DFT results

Formula	Space group	System	Method	net unpaired spin on all gallium atoms combined [electrons]	net unpaired spin on all molybdenum atoms combined [electrons]	net unpaired spin on all oxygen atoms combined [electrons]
beta-Ga2O3	C2/m	Mo at the Ga position, Q = +1, S = 1, Ga site, CN 6, avg. d(Ga–O) = 2.00 Å, ~C1	r2SCAN on HSE06 geometries	0.07	1.60	0.34